ordered Hf<sub>0.5</sub>Zr<sub>0.5</sub>O<sub>2</sub> in Pc, N–Sc defect pair (N<sub>O</sub>–Sc<sub>Hf</sub>), ordered alloy, ground-state structure in each charge state / DD-r²SCAN (remark: not checked against measurements) / defect relaxation volume in charge state +1 at E<sub>F</sub> = E<sub>VBM</sub> 4.6 Å^3 / relaxation volume in charge state +1 with the Fermi level at the conduction band minimum 6.7 Å^3
alpha-Al<sub>2</sub>O<sub>3</sub>, Cl–Ge defect pair (Cl<sub>O</sub>–Ge<sub>Al</sub>), energetically preferred configuration in each charge state / HSE06 hybrid DFT (remark: not checked against measurements) / defect relaxation volume in charge state -1 at E<sub>F</sub> = E<sub>VBM</sub> 25.3 Å^3 / relaxation volume in charge state -1 with the Fermi level at the conduction band minimum 17.1 Å^3
Si, C–S defect pair (C<sub>Si</sub>–S<sub>Si</sub>), energetically preferred configuration in each charge state / DD-r²SCAN / relaxation volume in charge state 0 -18.6 Å^3 / strain derivative of the formation energy in charge state 0 under tensile biaxial strain in the (001) plane 145 meV/% / rate of change of the formation energy with uniaxial-stress tensile strain along [110], q = 0, lowest value over orientations -12 meV/% / strain derivative of the defect formation energy for uniaxial stress along [110] (tensile strain positive), charge state 0, maximum over defect orientations 148 meV/%
β-Ga<sub>2</sub>O<sub>3</sub>, Be–Fe defect pair (Be<sub>Ga</sub>–Fe<sub>Ga</sub>), energetically preferred configuration in each charge state / HSE06 hybrid DFT (remark: not checked against measurements) / relaxation volume in charge state 0 -6.2 Å^3